Calculated properties

With HSE06 hybrid DFT, we obtain for ScAg₃As₂O₈ in C2/m (+1.6% (100) biaxial strain) a calculated band gap of 2.69 eV.

With r2SCAN+rVV10, we obtain for Co2PtNi in P4/mmm a calculated band gap of 0.00 eV.

Calculations on YRu in Pm-3m with AM05 yield a calculated band gap of 0.00 eV.

Calculations on BiF₃ (bismuth fluoride) in P6₃/mmc with DFT (PBEsol) yield a calculated band gap of 5.21 eV.

Calculations on NiAg2Cu2Ir2 in P1 (P1 order with 68% unlike pairs) with WC yield a calculated band gap of 0.00 eV.

Calculations on MgHg₂S₃ in Cc with mBJ yield a calculated band gap of 1.76 eV.

With SCAN, we obtain for BaMgIn₃ in I4̄m2 (+1.5% axial strain in the [100] direction) a calculated band gap of 0.00 eV.

Calculations on Zn₅Te₂SSe₂ in P1 (61% unlike-species pairs, P1 ordering) with r2SCANh yield a calculated band gap of 2.42 eV.

With DFT (PBEsol), we obtain for Ru₂NiAl₃ in P4/mmm (-0.8% axial strain in the [001] direction) a calculated band gap of 0.00 eV.

Calculations on CS₂ (carbon disulphide) in Cmce (P = 2 GPa) with MS1 yield a calculated band gap of 3.04 eV.

Calculations on NdOI in P4/nmm with HSE06+D3(BJ) yield a calculated band gap of 3.79 eV.

Calculations on Pd₅Zn in C2/m with HSE06 hybrid DFT yield a calculated band gap of 0.00 eV.

With SCAN, we obtain for KInS₂ in C2 a calculated band gap of 2.80 eV.

Calculations on Ca₂IrInO₆ in C2/m (constrained to the Sr₂IrInO₆ lattice) with r2SCAN meta-GGA yield a calculated band gap of 0.00 eV.

Calculations on FeMnNi₃ in Cmcm (P = 10 GPa) with DFT (PBEsol) (remark: doubtful: it relaxed to a cell whose proportions differ from the given one's by over 8%) yield a calculated band gap of 0.00 eV.

With r2SCAN+rVV10, we obtain for La₄PtO₈ in Cmmm a calculated band gap of 2.15 eV.

Calculations on Rb₂CaH₄ in I4/mmm with HSE06 hybrid DFT yield a calculated band gap of 4.43 eV.

Calculations on Pb₂AlBiO₆ in Fm3̄m with HSE06 hybrid DFT (remark: doubtful: two programs disagree under PBEsol) yield a calculated band gap of 1.53 eV.

Calculations on TiMoTaC₃ in P3m1 with DFT (PBEsol) yield a calculated band gap of 0.00 eV.

Calculations on Pb₂MnNSb in P4/mmm (constrained to the Pb₂CaNSb lattice) with HSE06 hybrid DFT yield a calculated band gap of 0.00 eV.

With r2SCAN meta-GGA, we obtain for CuAuSn in I4/mmm (+3% (001) biaxial strain) a calculated band gap of 0.00 eV.

Calculations on TaNbI₆Br₂ in C2 (+0.75% axial strain in the [010] direction) with HSE06+D3 yield a calculated band gap of 1.03 eV.

Calculations on AsCl₃ (arsenous chloride) in R3̄ (P = 4 GPa) with DSH yield a calculated band gap of 5.30 eV.

With HSE06+D3, we obtain for C₈H₄N₂S₂ in P2₁/c (P = 4.5 GPa) a calculated band gap of 3.48 eV.

With DD-RSH-CAM, we obtain for Rb₂TaNbO₆ in Imm2 a calculated band gap of 4.78 eV.

Calculations on C6H16Al2Cl4N2 in P-1 (+1% uniaxial strain along [010], other dimensions held) with HSE06+D3 yield a calculated band gap of 7.00 eV.

Calculations on Na₄Si₃Ge in Pmm2 (+1% (010) biaxial strain) with r2SCAN meta-GGA yield a calculated band gap of 0.00 eV.

Calculations on Pb₂SnHf₃O₉ in Cmmm with evGW@r2SCAN yield a calculated band gap of 2.81 eV.

Calculations on LiYbAg₂Sb₂ in P3̄m1 (-3% (0001) biaxial strain) with DFT (PBEsol) yield a calculated band gap of 0.00 eV.

Calculations on KLi2InF6 in R-3 with HSE06 hybrid DFT yield a calculated band gap of 7.75 eV.

With DFT (PBEsol), we obtain for TaNb₆WC₄ in P3m1 (+0.5% (0001) biaxial strain) a calculated band gap of 0.00 eV.

With B1WC, we obtain for C₂H₁₀BN in P2₁/c a calculated band gap of 7.73 eV.